Calculated properties

crystal  space group  system  method  result
Li2ZrWO6  R3  -  PET-OMat-S+D3(BJ) (machine-learned potential)  elastic constant C44 83.47 GPa; Poisson's ratio νH in the Hill approximation 0.239; longitudinal sound velocity vl (polycrystalline) 6.191 km s⁻¹; transverse sound velocity vt of the polycrystalline aggregate 3.623 km s⁻¹; θD^el 540.7 K
greenockite (CdS)  -  -  MACE-MPA-0+D3(BJ) (machine-learned potential)  wavenumber of the lowest-lying optical phonon at the Brillouin zone centre (negative if imaginary) 32.58 cm⁻¹
W₂Sn₂Se₇Te  P3m1, #156  -  rev-vdW-DF2  DOS near EF (about ±0.4 eV) 0.305 states/eV per atom
Mg4SSeTe2  R3m  -  GGA-PBEsol  mean atomic volume 29 Å3/atom
MoCrO₆  Amm2, #38  +1.5% (001) biaxial strain, out-of-plane dimension fixed  HSE06  calculated lowest direct bandgap 3.369 eV
CdZnSeS  Pmm2, #25  (001)-plane biaxial strain: -3%  Stillinger-Weber (force field)  elastic strain energy 14.68 meV/atom; average of the two in-plane principal stresses (tension taken as positive) -3.329 GPa
La2FeAlO6  Fm-3m  at 2.5 GPa  GGA-PBEsol  largest atomic spin magnetic moment 0.873 μB
CaLaAlO₄  I4mm, #107  -  r2SCAN+rVV10  ΔHf -3.6 eV/atom
LiCaPb₂  F4̄3m, #216  fixed LiCaIn₂ cell  GGA-PBE  DOS near EF (about ±0.2 eV) 0.386 states/eV per atom; average electron speed at the Fermi level 6.074 10⁵ m/s
NaAlNBr  R3m, #160  -  vdW-DF-cx  mean atomic volume 24 Å3/atom
double perovskite Ba₂ZnOsO₆  -  -  rev-vdW-DF2  DOS near EF (about ±0.2 eV) 0.493 states/eV per atom; degree of spin polarisation around EF 84.26 %; largest atomic spin magnetic moment 1.238 μB
W₃MoO₁₂  I4mm, #107  +1.6% strain applied along the [001] axis  r²SCAN  elastic strain energy 1.144 meV/atom; applied uniaxial stress (σ > 0 for tension) 1.815 GPa